r2SCAN+rVV10 gives monoclinic Ti2ZnBr4 [C2/m] an average of the 10 shortest interatomic distances from the Zn site of 3.731 Å.